We ran rSCAN on wurtzite beryllium telluride (remark: doubtful: it includes the strain energy of another functional's geometry) and found that its heat of formation is -0.48 eV/atom.

When Al3Pd3Sc2 [No. 115] (biaxially strained by +0.75% in the (001) plane) is calculated with MACE-MPA-0 (machine-learned potential), the atomic volume is 16.7 Å³ per atom.

When ScBi2AlO6 [R3] (+1% biaxial strain in the (0001) plane) is calculated with DFT-PBE, the calculated band gap Eg is 2.96 eV.

When Cu6SeS5 [No. 8] (biaxially strained by -2.4% in the (010) plane) is calculated with rSCAN, the density of electronic states g(E) within roughly 0.4 eV on either side of the Fermi level is 0.352 states/eV per atom.

We ran DFT-PBE on CoHgPb4 [I422] and found that its magnetization M is 0.21 μB/atom.

We ran DFT-PBEsol on In6N5P [P3m1] (remark: without LO-TO splitting) and found that its highest Γ-point phonon frequency is 552 1/cm.

When Ge3SSeTe [P3m1] is calculated with DFT-PBEsol, the reciprocal of the direction-averaged inverse hole effective mass is 0.135 m0, the polycrystalline shear modulus in the Voigt-Reuss-Hill approximation is 29.14 GPa, the modulus of elasticity (Hill average) is 72.82 GPa, the elastic stiffness coefficient c11 is 115.2 GPa and the elastic stiffness coefficient c12 is 26.72 GPa.

We ran optB88-vdW on Fe2Mn2N [No. 65] (-2.25% axial strain along [001] at fixed cross-section) and found that its calculated band gap Eg is 0.00 eV.